Calculations on the reactant complex of the gas-phase reaction Hf(CH3)2Cp2 + SiF(OH)(OSiH3)2 → Hf(OSiF(OSiH3)2)(CH3)2Cp + CpH (singlet; second reactant: a molecular model of a silanol beside a fluoride; surface modeled: silica) with ωB97X-D3(BJ) yield an entropy change from the isolated reactants at 298 K and 1 bar of -196.9 J/(mol K) and a sum of Hirshfeld charges on the atoms of the first reactant of 0.05 e.
Calculations on the reaction SiH(NMe2)3 → Si(NMe2)3* + H* (SiH(NMe2)3 = tris(dimethylamino)silane) on clean W(110) (in-plane cell area 1.13 nm²) with optB88-vdW//r2SCAN+rVV10 (remark: not checked against measurements) yield a reaction energy from the separated reactants to the adsorbed products of -3.15 eV.
Calculations on the dissociation step SiH₃SiH(a) → SiH₃(a) + SiH(a) on the Si-terminated C49-TiSi₂(021) slab (bulk cell with a < c < b) with rev-vdW-DF2 (remark: not checked against measurements) yield a ΔE of reaction with adsorbates at infinite separation of -0.62 eV.
With HSE06, we obtain for interstitial H in amorphous Ga-Zn oxide (Ga:Zn = 1:5) (mean over samples) (remark: a learned potential made the glass; not checked against measurements; the RPA puts such levels lower in energy; some of its traps are shallow in r2SCAN, and may ionise in a larger cell) a thermodynamic (+1/-1) level measured downwards from the conduction band minimum, with the site optimized separately for each charge state of -0.45 eV.
With LAK + Boltzmann transport with a constant relaxation time, we obtain for Ni₃Te₂ (nickel telluride) (P2₁/m, #11) (structure optimized with r2SCAN, axes chosen so that c > a > b) (remark: the same calculation in r2SCAN missed its lab check on Hall coefficients for a constant mean free path; a component's sign depends on the scattering that is assumed) an orientation-averaged normal Hall coefficient at 295 K (low field, negative for n-type conduction) of 1.88 ×10⁻¹⁰ m³/C.
Calculations on the etch step (*O)2SiF2 + H2S(g) → (*O)SiF2(SH) + *OH (H2S breaking the Si-O back bond; once the site has reacted with 1 HF) on α-cristobalite SiO2(101) with 4.9 single silanols per nm² (1.63 nm² cell) with r2SCAN+rVV10 yield an outward supercell dipole with surface-bound products minus that of the starting surface of 0.15 e Å.
With r2SCAN molecular dynamics, we obtain for a recoiling O atom in HfO2 (monoclinic baddeleyite structure, axes a < b < c, β = 99°, bonded to 3 Hf, 192-atom cell at 0 K, kicked along [0.79 -1 0.68], 33° from pointing at a bonded neighbour, on a line that passes 1.0 Å from the O atom 2.6 Å ahead, one trajectory after a recoil of 29.7 eV) a kinetic energy of the primary knock-on atom at 314.62 fs of 0.09 eV and a kinetic energy of the primary knock-on atom at 468.37 fs of 0.04 eV.
With B3LYP-D4/C-PCM with 12 explicit outer waters, we obtain for [Ir(OH)₆]²⁻ in aqueous solution (octahedral coordination, spin doublet) a d_avg(Ir–OH) of 2.019 Å, an average number of solute–outer water hydrogen bonds with the solute as donor of 4.3 and a mean H-bond count with outer waters (solute as acceptor) of 9.7.
Calculations on HF-mediated Ga–Sb bond scission in the GaSb model cluster Ga(OH)₂(H₂O)-SbH₂ in water (microsolvated by 3 extra waters, 1 mol/L etchant, metal binds the entering ligand first) with LC-ωPBE-D3(BJ)/SMD//B3LYP-D4 (remark: this method missed its lab check; includes the metal's uptake of water; the metal may hold too few waters) yield a Gibbs free energy of the product complex relative to the separated reactants at 25 °C of -4.7 kJ/mol.
With LAK on r2SCAN geometries, we obtain for a Ga atom (bonded to 4 O; 3.61 Å from the defect) at an O vacancy holding two H (charge 0; as two H on metals; the missing O was bonded to 4 In; nearest metals In at 2.1 Å, In at 2.2 Å, In at 2.6 Å, In at 2.6 Å and In at 3.3 Å) in a-InGaZnO (In:Ga:Zn = 4:2:3) (remark: such values missed their lab check; a learned potential made the glass) a ⁷¹Ga quadrupolar coupling constant C_Q of -21.7 MHz.
With r2SCAN+rVV10, we obtain for 1T-PtSe₂ monolayer, free-standing, with adjacent upper-face and lower-face Se vacancies at minimum separation and one Ni atom (remark: this method missed its lab check) a depth of the deepest binding site below the free-atom energy (positive if bound) of 4.68 eV, a saddle-point energy for passing through, measured from the free-atom limit of -3.56 eV, a most favorable site energy measured from bulk nickel of 0.16 eV and a transition-state energy for passing through the sheet, relative to bulk Ni of 1.29 eV.
Calculations on an Er-for-Sb substitution in orthorhombic Sb₂Se₃ (Pnma, #62) (Wyckoff 4c, CN = 6 (Se), d_avg = 2.95 Å) with HSE06 (remark: the carriers may be the host's own; a charge may not be stable; 4f levels left out) yield a charge-state transition level (2-/0) referenced to the VBM of 1.36 eV and a charge-state transition level (2-/0) under the CBM of 0.11 eV.
With r2SCAN + SOC + Boltzmann transport with a constant relaxation time, we obtain for La₂Au intermetallic (Pnma, #62) (structure optimized with r2SCAN, axes chosen so that c > a > b) (remark: the same calculation in r2SCAN missed its lab check on Hall coefficients for a constant mean free path; a component's sign depends on the scattering that is assumed; so anisotropic that a polycrystal's value can lie far from the mean) an ordinary R_H at 295 K (H ∥ a, low-field limit, negative if electron-like) of 5.22 ×10⁻¹⁰ m³/C, an initial slope dρ_H/dB of the ordinary Hall resistivity for B ∥ b at 295 K (negative if electron-like) of 8.63 ×10⁻¹⁰ m³/C, a low-field ordinary R_H (295 K, H ∥ c) of 0.855 ×10⁻¹⁰ m³/C and an orientation-averaged normal Hall coefficient at 295 K (low field, negative for n-type conduction) of 4.90 ×10⁻¹⁰ m³/C.
Calculations on a Ga atom (bonded to 5 O; to 4 O without the defect; 3.37 Å from the defect) at an O vacancy (charge +2; the missing O was bonded to 3 Ga; nearest metals Ga at 2.1 Å, Ga at 2.1 Å, Ga at 2.3 Å, Ga at 2.7 Å and Ga at 3.1 Å) in amorphous Ga2O3 with LAK on r2SCAN geometries (remark: such values missed their lab check; a learned potential made the glass) yield a ⁷¹Ga quadrupolar coupling constant C_Q of 21.7 MHz.
Calculations on the dissociation of adsorbed RuO(OH) into adsorbed RuO and adsorbed OH on the Ru/Si-terminated (110) surface of CsCl-type RuSi with rev-vdW-DF2 (remark: this method missed its lab check) yield a forward activation barrier from the adsorbed reactant of 0.85 eV.
With transition-state theory on PBE0-D3(BJ), we obtain for the gas-phase reaction InMe2Cl + H2O → InMeCl(OH) + CH4 (remark: not checked against measurements; the barrier from the reactants' complex may be much higher) a log10 of the rate per molecule in s⁻¹ at a co-reactant partial pressure of 100 Pa and 200 °C of -3.0, a log10 of the rate per molecule in s⁻¹ at a co-reactant partial pressure of 100 Pa and 300 °C of -2.0 and a log10 of the rate per molecule in s⁻¹ at a co-reactant partial pressure of 100 Pa and 400 °C of -1.2.
Calculations on an O atom (bonded to 3 In and 1 Zn; 2.08 Å from the defect) at interstitial H (charge -1; as a hydroxyl; nearest metals Zn at 2.7 Å, In at 2.7 Å, In at 2.8 Å, Zn at 2.8 Å and In at 3.0 Å) in amorphous In-Zn oxide (In:Zn = 1:1) with r2SCAN (remark: such values missed their lab check; a learned potential made the glass; it may ionize in a larger cell; metals trap two of the electrons, and in HSE06 such forms are almost never as stable as charge +1; includes a lasting rearrangement of the glass) yield a ¹⁷O quadrupolar coupling constant C_Q of 1.90 MHz and an EFG asymmetry parameter η of 0.51.
Calculations on the decomposition of surface-bound CNC(CH3)(O)NC to surface-bound CNC(CH3)NC and oxygen adatom on Ni(111) with rev-vdW-DF2 (remark: not checked against measurements) yield a ΔE of reaction with adsorbates at infinite separation of -1.42 eV.
Calculations on La₃Sn₄ intermetallic (Cmcm, #63) (r2SCAN-relaxed structure, a < b < c) with HSE06 yield a specific Sharvin conductance, (111) plane of 0.211 ×10¹⁵ S/m².
Calculations on a ferroelectric Pca2_1 Hf₀.₅Zr₀.₅O₂(111) film sandwiched between Ru(0001) electrodes under short-circuit conditions (6 cation planes thick, ordered alloy, hcp Ru strained to fit the film, abrupt single-domain model, polarization counted from cubic fluorite, with 1/2 N added for each outermost cation at its top interface) with PBEsol on r2SCAN+rVV10 geometries (remark: not checked against measurements) yield an average electron barrier of the two contacts, poled up minus poled down of -0.04 eV and an energy per unit area for upward polarization relative to downward of -0.46 J/m2.
With scalar-relativistic PBE0, we obtain for an isolated Ni⁰–Cu⁰ atom pair (lowest-lying state found, measured from the free-atom dissociation limit) (remark: not checked against measurements) a potential energy of interaction with the atoms 1.2 Å apart of 30.39 eV, a potential energy of interaction with the atoms 1.3 Å apart of 18.12 eV, a potential energy of interaction with the atoms 1.4 Å apart of 10.52 eV, a potential energy of interaction with the atoms 1.5 Å apart of 5.789 eV, a potential energy of interaction with the atoms 1.6 Å apart of 2.811 eV and a potential energy of interaction with the atoms 1.8 Å apart of -0.265 eV.
Calculations on SiH2(NEt2)2 adsorbed on hydroxylated α-Al2O3(0001), with 15.3 bridging OH per nm² (non-dissociative adsorption, θ = 0.73 nm⁻²) with r2SCAN+rVV10 yield a closest nonbonded contact between adsorbate C and surface H of 2.51 Å.
Calculations on interstitial F in amorphous InGaZnO₄ (cooling rate of 270 × 10¹² K/s) (fluoride site in the -1 state, F–cation distances 1.98 Å (Ga) and 2.18 Å (In), E_F at the CB edge, ref. ½F₂) with DD-PBE0 (remark: a learned potential made the glass; not checked against measurements; one site in one model) yield a formation energy at charge -1 of -3.78 eV.
With r2SCAN+rVV10, we obtain for the reaction B-O + H2O → B-OH + H-O of one molecule with one B-O bond in amorphous Si₃₀B₈O₇₂ (borosilicate glass, 4 B : 15 Si) (initial state with the molecule next to a single representative bond, d(B–O) = 1.36 Å, ∠B–O–Si = 125°, attacked B bonded to 3 O, leaving O to 1 B + 1 Si) (remark: the glass is a bond-switching model) a Bader effective charge of the B being attacked of 2.44 e, a Bader charge of the leaving oxygen of -1.62 e, a net Bader charge on the reacting molecule's O of -1.32 e and an atoms-in-molecules (AIM) net charge of the transferred hydrogen of 0.67 e.